Computed values

Crystal & System & Method & Remark & Binding energy (positive if bound) relative to 2 separate atoms of interstitial H 5.8 Å into the amorphous InGaZn4O7 (Fermi level at the VBM of amorphous InGaZn4O7) [eV] & Binding energy (positive if bound) relative to 2 separate atoms of interstitial H 5.8 Å into the amorphous InGaZn4O7 (Fermi level at the CBM of amorphous InGaZn4O7) [eV] \\
\hline
an O vacancy with added 2 H near the interface of amorphous HfO2 on amorphous InGaZn4O7 & 1.8 Å into the amorphous InGaZn4O7 from interface 1 & r²SCAN & one site in one model; a lower structure may be missing; the passivant doesn't stay bonded at the defect; not checked against measurements & 0.65 & 0.65 \\